Computed values

r²SCAN+rVV10 predicts that RbBaVS4 [P21/m] has an electron effective mass along b of 1.5 mₑ, an effective electron mass at 13° to the [101] direction of 3.9 mₑ and an effective electron mass at 7° to the [10−1] direction of 4.7 mₑ. r²SCAN+rVV10 gives La7ZnCl12 [R-3] an ab-plane effective electron mass of 9.7 mₑ and an electron effective mass along c of 0.14 mₑ. r2SCAN gives Ca5Ta4O15 [P-3c1] an ab-plane effective electron mass of 1.9 mₑ and an electron effective mass along c of 6.4 mₑ. r²SCAN+U predicts that CsFeGaF6 [C2] has an electron effective mass along b of 0.54 mₑ, a conduction-band effective mass along a of 0.55 mₑ and an electron effective mass along c of 0.63 mₑ. r²SCAN+rVV10 predicts that Sb2PoSe2 [R3m] has an ab-plane effective electron mass of 0.19 mₑ and an electron effective mass along c of 0.40 mₑ. r2SCAN gives Rb3TaH8 [C2/c] an electron effective mass along b of 0.94 mₑ, an effective electron mass at 8° to the [101] direction of 0.95 mₑ and an effective electron mass at 6° to the [10−1] direction of 1.3 mₑ. r²SCAN+rVV10 predicts that C12H9NO4S2 [P-1] has an effective electron mass at 10° to the [011] direction of 2.3 mₑ, an effective electron mass at 4° to the [1−11] direction of 4.7 mₑ and an effective mass of electrons at an angle of 20° to the normal of the (100) plane of 9.8 mₑ. r²SCAN+rVV10 gives GaSe2 [Pm] an electron effective mass along b of 0.17 mₑ, an effective mass of electrons at an angle of 17° to the normal of the ab plane of 0.40 mₑ and a me* (17° from [100]) of 0.45 mₑ. r²SCAN+rVV10 predicts that AgSbP2S6 [P-1] has an effective electron mass at 14° to the [1−1−1] direction of 0.35 mₑ, an effective electron mass at 21° to the [101] direction of 0.50 mₑ and an effective electron mass at 22° to the [11−1] direction of 0.92 mₑ. r2SCAN gives SrPbSiO4 [P212121] a conduction-band effective mass along a of 0.61 mₑ, an electron effective mass along c of 1.6 mₑ and an electron effective mass along b of 6.8 mₑ. r²SCAN+rVV10 gives CsSeCN (caesium selenocyanate) [Pnma] a conduction-band effective mass along a of 0.65 mₑ, an electron effective mass along c of 0.79 mₑ and an electron effective mass along b of 3.6 mₑ. r²SCAN+rVV10 predicts that C11H12Cl2N6O [P-1] has an effective electron mass at 7° to the [1−10] direction of 1.7 mₑ and an effective electron mass at 8° to the [110] direction of 6.9 mₑ. r²SCAN+rVV10 gives C9H8N2O6 [P-1] an effective electron mass at 10° to the [10−1] direction of 2.3 mₑ, an effective electron mass at 15° to the [101] direction of 5.3 mₑ and a conduction-band effective mass 9° off the ac-plane normal of 7.8 mₑ. r²SCAN+rVV10 predicts that KCuThSe2S [Cmcm] has a conduction-band effective mass along a of 0.55 mₑ, an electron effective mass along b of 0.94 mₑ and an electron effective mass along c of 1.6 mₑ. r2SCAN gives Y2Cu2O2TeS [P4mm] an ab-plane effective electron mass of 0.41 mₑ and an electron effective mass along c of 0.75 mₑ. r²SCAN+rVV10 predicts that Pb(HF2)F3 [C2/c] has a me* at 14° from c of 0.64 mₑ, an effective mass of electrons at an angle of 14° to the normal of the (100) plane of 0.69 mₑ and an electron effective mass along b of 0.91 mₑ. r²SCAN+rVV10 predicts that KCaSbI6 [P312] has an ab-plane effective electron mass of 1.5 mₑ and an electron effective mass along c of 0.77 mₑ. r2SCAN gives minrecordite CaZn(CO3)2 an ab-plane effective electron mass of 0.82 mₑ and an electron effective mass along c of 2.2 mₑ. r²SCAN+rVV10 predicts that CaMgSbI [R-3m] has an ab-plane effective electron mass of 0.28 mₑ and an electron effective mass along c of 2.4 mₑ. r²SCAN+rVV10 gives K5AuAs2 [P63/mmc] an ab-plane effective electron mass of 0.35 mₑ and an electron effective mass along c of 0.20 mₑ. r2SCAN gives CsTlTcF6 [P42nm] an electron effective mass along c of 35 mₑ. r²SCAN+rVV10 predicts that C7H8ClNO6 [P-1] has a me* (3° from [100]) of 0.94 mₑ, an electron effective mass me* (5° off the b-axis) of 4.9 mₑ and an effective mass of electrons at an angle of 2° to the normal of the ab plane of 43 mₑ. r²SCAN+rVV10 predicts that C8H17N5O2 [P-1] has an effective electron mass at 5° to the [01−1] direction of 3.8 mₑ, an effective electron mass at 26° to the [111] direction of 17 mₑ and an effective electron mass at 22° to the [1−1−1] direction of 23 mₑ. r²SCAN+rVV10 predicts that HgC12N6H8Br2 [P-1] has a me* (15° from [100]) of 1.7 mₑ, a me* at 12° from c of 3.2 mₑ and a conduction-band effective mass 2° off the ac-plane normal of 23 mₑ.